Calculated properties

crystal, case, functional, remark, "E_t − E_V (-1/-2, ML WS2) [eV]"
an S vacancy near the interface of amorphous HfO2 on monolayer WS2, "1.5 Å into the monolayer WS2 from interface 1, at a site bonded to 3 W", TASK, one site in one model; one charge is only metastable; the same calculation in HSE06 missed its lab check, 2.14